According to LAK on r²SCAN geometries, an O atom (bonded to 2 In and 2 Zn; 3.97 Å from the defect) at an O vacancy holding two H (charge 0; as two H on metals; the missing O was bonded to 3 In; nearest metals In at 1.9 Å, In at 2.3 Å, In at 2.4 Å, Zn at 3.2 Å and Zn at 3.3 Å) in amorphous oxide of In and Zn in the atomic ratio 1:1 (remark: such values missed their lab check; a learned potential made the glass; includes a lasting rearrangement of the glass) has a ¹⁷O quadrupolar coupling constant C_Q of 3.25 MHz.

According to r2SCAN meta-GGA, a free-standing 2.83 nm thick (001) film of Os2Al3 (space group I4/mmm) (20 atomic layers, both faces Al-terminated and cut 1.26 Å above the next Os layer, 300 K, current along [010], by projection on atomic spheres) has a surface-state fraction G_SS/G of the ballistic conductance (states over 75% localised within 5 Å of the surface) of 27 %.